Ba16LaCu7NbTe7O48 (No. 65) was studied in r2SCAN+U (remark: the magnetic order is undecided), where its net spin moment equals 0.0 μ_B/atom.
zinc phosphorus trisulfide (No. 2) was studied in hybrid DFT (HSE06), where its net spin moment equals 0.0 μ_B/atom.
Within DFT (r2SCAN), the (001) face of Na4Mg4RhBi3 (No. 12) (remark: on (001), next to Rh) is found to have a r2SCAN activation energy for CH4 dissociation from the gas phase of 0.66 eV, a r2SCAN activation energy for dissociation of adsorbed CH4 of 0.76 eV, a TS energy for CH4 bond scission calculated with the r2SCAN meta-GGA of 0.66 eV and a r2SCAN final-state (FS) energy of CH4 split into neighbouring adsorbates of -0.76 eV.
2H-tungsten ditelluride was studied in r2SCAN+rVV10, where its average volume per atom equals 26 Å³/atom.
Nb3Sn2C2 (No. 166) was studied in DFT (PBEsol), where its calculated energy gap equals 0.0 eV.
Within HSE06+D3, orthorhombic antimony triselenide (No. 62) is found to have a heat of formation of -0.3 eV/atom. As measured, it has a formation enthalpy of -128.7 kJ/mol (298.15 K).
The (110) surface of half-Heusler TiCoSb (F-43m) was studied in DFT (r2SCAN) (remark: on (110), next to Co, Sb and Ti), where its r2SCAN final-state (FS) energy of H2 split into neighbouring adsorbates equals -1.02 eV.
Cu3Pt3Ru4Ir2O24 (No. 71) was studied in DFT (r2SCAN), where its density equals 8.61 g/cm^3, its E_compound − E_competing phases equals 3 meV/atom, its atomization energy per atom equals 4.65 eV/atom and its Fermi-level density of states equals 0.31 per eV per atom.
Within DFT (r2SCAN), HfW6O12 (No. 148) is found to have a density of 10.37 g/cm^3, an atomization energy per atom of 6.77 eV/atom and a Fermi-level density of states of 0.048 per eV per atom.
Within r2SCAN+U, Ni3CoO4 (No. 221) is found to have a largest atomic magnetic moment of 2.58 Bohr magnetons, a Js of 0.00 T and an energy of the lowest non-ferromagnetic order relative to the ferromagnetic state of -98 meV per magnetic atom.
Within hybrid DFT (HSE06), Ca3Be2As2S2 (No. 166) is found to have a calculated energy gap of 1.5 eV.
W15Sn2Bi3 (No. 123) was studied in r2SCAN+rVV10, where its density equals 15.53 g/cm^3, its E_compound − E_competing phases equals 78 meV/atom, its atomization energy per atom equals 6.95 eV/atom and its Fermi-level density of states equals 0.39 per eV per atom.